formula & symmetry & case & functional & remark & result \\
\hline
tetragonal Zn5SeS4 & I-4m2 & free holes & HSE06 with spin–orbit coupling & - & Seebeck coefficient at 600 K and a carrier concentration of 1e+18 cm⁻³ 646 μV K⁻¹; Seebeck coefficient at 600 K and a carrier concentration of 1e+19 cm⁻³ 450 μV K⁻¹; Seebeck coefficient at 600 K and a carrier concentration of 1e+20 cm⁻³ 265 μV K⁻¹; Seebeck coefficient at 600 K and a carrier concentration of 1e+21 cm⁻³ 116 μV K⁻¹ \\
tetragonal Ba2AgTeO6 & I4/m & - & HSE06 & - & electronic dielectric constant 5.38; refractive index (RI) 2.32; Δn 0.416; sub-bandgap reflectance 0.158; electronic polarizability 20.9 Å³ per formula unit \\
orthorhombic Ba4MnGa2S6F4 & Cmce & - & r²SCAN & without LO-TO splitting & top zone-centre optical mode 396 cm⁻¹ \\
tetragonal BaLa2ZnS5 & I4/mcm & free holes & HSE06 with spin–orbit coupling & - & Seebeck coefficient at 300 K and a carrier concentration of 1e+18 cm⁻³ 508 μV K⁻¹; Seebeck coefficient at 300 K and a carrier concentration of 1e+19 cm⁻³ 313 μV K⁻¹; Seebeck coefficient at 300 K and a carrier concentration of 1e+20 cm⁻³ 148 μV K⁻¹; Seebeck coefficient at 300 K and a carrier concentration of 1e+21 cm⁻³ 46 μV K⁻¹ \\